| formula | system | functional | remark | result |
|---|---|---|---|---|
| intermediate in the gas-phase formation of NbHCl4 and Al(CH3)2Cl from NbCl5 and AlH(CH3)2 via ligand exchange | singlet spin state, old bonds retained alongside the new | ωB97X-D3(BJ) | - | S_rel (298 K, 1 bar, separated reactants as zero) -163.4 J/(mol K); length of the additional Nb-Al bond between the two reactants 3.13 Å; Nb–Al Mayer BO (additional inter-reactant bond) 0.19; sum of Hirshfeld charges on the atoms of the first reactant 0.04 e |
| amorphous Si3N4 with 4.3 NH2 and 4.3 NH per 100 Å² of surface | reaction Ru(tmm)(CO)3 → Ru(tmm)(CO)2* + CO (Ru(tmm)(CO)3 = tricarbonyl(trimethylenemethane)ruthenium) at a full inhibitor layer of HCOOH (bound by HCOOH + NH2* → CHO2* + NH3; 4.3 per nm²), less one molecule per cell,, cell footprint 1.16 nm² | optB88-vdW//r2SCAN+rVV10 | not checked against measurements; its edge-sharing tetrahedra may be unusually reactive; one patch of a glass that a learned potential made; the slab has a lower form | reaction energy to the adsorbed products, relative to the separated reactants 0.36 eV |
| a-HfO2 slab with 6.7 surface OH per nm² | reaction ZrCp(NMe2)3 → Zr(C5H5)(NMe2)2* + NMe2* (ZrCp(NMe2)3 = (cyclopentadienyl)tris(dimethylamido)zirconium), supercell area 1.19 nm², p_gas = 10 Pa | transition-state theory on ωB97M-V//r2SCAN+rVV10 | r2SCAN+rVV10 missed its lab check on sticking probabilities; a lower path may exist; includes a rearrangement of the surface; one patch of a glass that a learned potential made; the product can fall back, so it assumes a further step that takes 1 s; the saddle may be that of another motion; with estimated vibrations | log10 of the site-normalised net rate (s⁻¹) at 150 °C, parallel reactions not considered -16.4; log10 of the site-normalised net rate (s⁻¹) at 250 °C, parallel reactions not considered -14.5; log10 of the site-normalised net rate (s⁻¹) at 350 °C, parallel reactions not considered -15.1; log10 of the site-normalised net rate (s⁻¹) at 450 °C, parallel reactions not considered -15.6 |
| gas-phase reaction Zn(SH)2 → Zn(SH) + SH | - | r2SCAN-D4//PBE0-D3(BJ) | not checked against measurements | bond strength as the dissociation enthalpy at T = 298 K 344.5 kJ/mol |
| gaseous GeH2F | name: fluorogermyl radical | ωB97M-V without VV10//ωB97X-D3(BJ) | not checked against measurements | isotropic static electronic polarizability 5.05 Å3 |
| interstitial oxygen in a stack of amorphous HfO2 sandwiched between TiN(111) electrodes with 5.2 more O atoms per nm² | electrode side of interface 1, 2.5 Å from the interface, 8.6×10¹³ /cm² | r2SCAN meta-GGA | one site in one model; only metastable here; includes a wider rearrangement of the stack; not checked against measurements | E_form (EF = electrode Fermi level, μ referenced to molecular O2) 1.09 eV |
| aqueous-phase [VCl(OH)3(H2O)]− | trigonal bipyramidal, triplet | ωB97M-V/SMD//B3LYP-D4 with no outer waters | - | IAO net charge q(V) 1.33 e; IAO-derived charge of ligand Cl -0.72 e; mean IAO partial charge on the OH ligands -0.58 e; OH2 ligand group charge from intrinsic atomic orbital analysis 0.13 e; highest IAO charge on any H atom 0.431 e; electron spin population at the vanadium centre 2.00 |
| cassiterite (stannic oxide) | nitrogen replacing oxygen, charge +2, spin 1/2, about C1 symmetry, nucleus: Sn with 5 O at 2.02 to 2.06 Å and 1 N at 2.25 Å, 2.25 Å from the atom with the most spin | HSE06 hybrid DFT | this charge is never the stable one | atomic spin population (Voronoi partitioning) -0.004 electrons; integrated s spin density inside the atomic PAW sphere -0.004 electrons; l = 1 component of the spin population in the atom's PAW sphere -0.005 electrons; f-orbital spin population in the atom's PAW sphere 0.002 electrons |